Task: estimate the LDA result for cubic diamond (C).
Answer: Voigt–Reuss–Hill shear modulus 547.1 GPa, Hill-averaged Young's modulus 1184 GPa, energy per atom referenced to form 1 in space group R-3m -13.20 meV atom⁻¹, Poisson's ratio (Hill) 0.082 and theoretical Vickers hardness (H<sub>v</sub>, empirical model) 82.61 GPa
Experiment gives it a shear modulus of 535 GPa (diamond), a Young's modulus of 1200 GPa (diamond, 298 K), a Poisson's ratio of 0.07 (diamond, CVD) and a Knoop hardness of 8820 kgf/mm² (diamond, 110 g load).

Task: estimate the AM05 result for WCoIr (space group Imma).
Answer: magnetization M 0.33 Bohr magnetons per atom

Q: What does PET-OMat-S (machine-learned potential) give for Co10NiPd (space group P3m1)?
A: The Voigt–Reuss–Hill shear modulus is 89.63 GPa, the Hill-averaged Young's modulus is 226.7 GPa, the elastic stiffness coefficient c<sub>11</sub> is 297.4 GPa, the elastic stiffness coefficient c<sub>12</sub> is 113.4 GPa, the elastic stiffness coefficient c<sub>13</sub> is 77.18 GPa and the elastic stiffness coefficient c<sub>33</sub> is 316.9 GPa.

Task: estimate the LDA result for BiKO<sub>6</sub>Zr<sub>2</sub> (space group C2/m).
Answer: electron band mass 1.23 m_0